Computed values

At the transition-state theory with Eckart tunneling on r²SCAN-D4//ωB97X-D3(BJ) level, the gas-phase reaction of PtCl2(CO)2 with Cl2 giving the oxidative-addition product PtCl4(CO)2 (remark: the same calculation in ωB97M-V missed its lab check on rates; spin-contaminated; may be far slower at low pressure) shows a log10 of the high-pressure-limit rate constant (cm³ molecule⁻¹ s⁻¹) at 100 °C of -38.4, a log10 of the high-pressure-limit rate constant (cm³ molecule⁻¹ s⁻¹) at 200 °C of -33.2, a log10 of the high-pressure-limit rate constant (cm³ molecule⁻¹ s⁻¹) at 300 °C of -29.7 and a log10 of the high-pressure-limit rate constant (cm³ molecule⁻¹ s⁻¹) at 400 °C of -27.2.

According to transition-state theory with Eckart tunneling on PBE0-D3(BJ)//ωB97X-D3(BJ), the ligand redistribution PtCl2(CO)2(g) + Al(C2H5)3(g) → Pt(C2H5)Cl(CO)2(g) + Al(C2H5)2Cl(g) (remark: not checked against measurements; overstated, as the saddle lies below the reactants) has a log10 of the high-pressure-limit rate constant (cm³ molecule⁻¹ s⁻¹) at 100 °C of -15.2, a log10 of the high-pressure-limit rate constant (cm³ molecule⁻¹ s⁻¹) at 200 °C of -15.5, a log10 of the high-pressure-limit rate constant (cm³ molecule⁻¹ s⁻¹) at 300 °C of -15.6 and a log10 of the high-pressure-limit rate constant (cm³ molecule⁻¹ s⁻¹) at 400 °C of -15.6.

At the transition-state theory with Eckart tunneling on PW6B95-D3(BJ)//ωB97X-D3(BJ) level, the homogeneous gas-phase protolytic reaction between AlH(CH3)F and HF producing AlHF2 and CH4 (remark: the same calculation in ωB97M-V missed its lab check on rates; overstated, as the saddle lies below the reactants) shows a log10 of the high-pressure-limit rate constant (cm³ molecule⁻¹ s⁻¹) at 100 °C of -10.5, a log10 of the high-pressure-limit rate constant (cm³ molecule⁻¹ s⁻¹) at 200 °C of -11.0, a log10 of the high-pressure-limit rate constant (cm³ molecule⁻¹ s⁻¹) at 300 °C of -11.3 and a log10 of the high-pressure-limit rate constant (cm³ molecule⁻¹ s⁻¹) at 400 °C of -11.5.

At the transition-state theory with Eckart tunneling on r²SCAN-D4//ωB97X-D3(BJ) level, the gas-phase oxidative addition CuCp + H2O → CuHCp(OH) (remark: the same calculation in ωB97M-V missed its lab check on rates; may be far slower at low pressure) shows a log10 of the high-pressure-limit rate constant (cm³ molecule⁻¹ s⁻¹) at 100 °C of -13.6, a log10 of the high-pressure-limit rate constant (cm³ molecule⁻¹ s⁻¹) at 200 °C of -13.3, a log10 of the high-pressure-limit rate constant (cm³ molecule⁻¹ s⁻¹) at 300 °C of -13.1 and a log10 of the high-pressure-limit rate constant (cm³ molecule⁻¹ s⁻¹) at 400 °C of -12.9.

According to transition-state theory with Eckart tunneling on ωB97M-V//ωB97X-D3(BJ), the gas-phase protolysis Ta(OH)3I2 + H2O → Ta(OH)4I + HI (remark: this method missed its lab check on rates; overstated, as the saddle lies below the reactants) has a log10 of the high-pressure-limit rate constant (cm³ molecule⁻¹ s⁻¹) at 100 °C of -11.6, a log10 of the high-pressure-limit rate constant (cm³ molecule⁻¹ s⁻¹) at 200 °C of -12.2, a log10 of the high-pressure-limit rate constant (cm³ molecule⁻¹ s⁻¹) at 300 °C of -12.5 and a log10 of the high-pressure-limit rate constant (cm³ molecule⁻¹ s⁻¹) at 400 °C of -12.7.

According to transition-state theory with Eckart tunneling on PW6B95-D3(BJ)//ωB97X-D3(BJ), the gas-phase ligand exchange Ru(EtCp)(dmpd) + AlCl3 → Ru(dmpd)Cl + Al(EtCp)Cl2 (dmpd: 2,4-dimethylpentadienyl) (remark: not checked against measurements; in ωB97M-V at 300 °C it's limited by the products' separation, so only an upper bound; a lower saddle may exist; the pair may be trapped as a complex) has a log10 of the high-pressure-limit rate constant (cm³ molecule⁻¹ s⁻¹) at 100 °C of -33.5, a log10 of the high-pressure-limit rate constant (cm³ molecule⁻¹ s⁻¹) at 200 °C of -28.0, a log10 of the high-pressure-limit rate constant (cm³ molecule⁻¹ s⁻¹) at 300 °C of -24.5 and a log10 of the high-pressure-limit rate constant (cm³ molecule⁻¹ s⁻¹) at 400 °C of -22.0.

At the transition-state theory with Eckart tunneling on CCSD(T)//ωB97X-D3(BJ) level, the ligand redistribution MoOF4(g) + TiCl4(g) → MoOClF3(g) + TiCl3F(g) (remark: not checked against measurements; part of the path wasn't followed, so the barrier may be higher; its basis overbinds saddles with such heavy atoms, so the barrier is probably too low) shows a log10 of the high-pressure-limit rate constant (cm³ molecule⁻¹ s⁻¹) at 100 °C of -17.4, a log10 of the high-pressure-limit rate constant (cm³ molecule⁻¹ s⁻¹) at 200 °C of -16.8, a log10 of the high-pressure-limit rate constant (cm³ molecule⁻¹ s⁻¹) at 300 °C of -16.3 and a log10 of the high-pressure-limit rate constant (cm³ molecule⁻¹ s⁻¹) at 400 °C of -16.0.

At the transition-state theory with Eckart tunneling on r²SCAN-D4//ωB97X-D3(BJ) level, the gas-phase protolysis Ni(Me-amd)2 + HCOOH → Ni(Me-amd)(HCOO) + HMe-amd (HMe-amd: N,N'-dimethylacetamidine, Me-amd: N,N'-dimethylacetamidinate) (remark: the same calculation in ωB97M-V missed its lab check on rates; spin-contaminated; overstated, as the saddle lies below the reactants) shows a log10 of the high-pressure-limit rate constant (cm³ molecule⁻¹ s⁻¹) at 100 °C of -10.6, a log10 of the high-pressure-limit rate constant (cm³ molecule⁻¹ s⁻¹) at 200 °C of -11.5, a log10 of the high-pressure-limit rate constant (cm³ molecule⁻¹ s⁻¹) at 300 °C of -12.0 and a log10 of the high-pressure-limit rate constant (cm³ molecule⁻¹ s⁻¹) at 400 °C of -12.4.